Computed values

Formula & Space group & System & Functional & Computed band gap [eV] & lab value \\
\hline
Na$_2$Li$_2$SrP$_2$ & R$\bar{3}$m, No. 166 & (11$\bar{2}$0) facet, 11.1 Å film & r2SCAN+D3(BJ)-ATM & 1.36 & - \\
YFe$_2$AsP & Fmm2, No. 42 & - & HISS+SOC & 0.00 & - \\
Zr$_4$IrGa & I422, No. 97 & (100) facet, 9.9 Å film & optB88-vdW & 0.00 & - \\
AlGaBi2V4O16 & P1 & - & HSE06 & 3.11 & - \\
Ga2AlAsTe3 & Cm & - & MGGAC & 1.00 & - \\
chalcopyrite cadmium silicon arsenide & I$\bar{4}$2d, No. 122 & - & HSE06 & 1.48 & band gap = 1.6 eV (chalcopyrite, 298 K) \\
Hf4RuRh3 & I4/mmm & (100) surface, 11.3 Å film & PBEsol & 0.00 & - \\
Ta$_3$Nb$_8$ & C2/m, No. 12 & - & HSE12 & 0.00 & - \\
GdS2 & P21/c & (001) surface, 11.6 Å film & HISS & 2.30 & - \\
TaPd & P4/mmm & (110) surface, 9.8 Å film & HISS & 0.00 & - \\
ordered AgGe$_2$As$_{1.5}$P$_{1.5}$ & P1, No. 1 & - & PBEsol+D3 & 0.00 & - \\
Mg6RhAg2 & P-3m1 & (10-10) surface, 8.0 Å film & PBEsol & 0.00 & - \\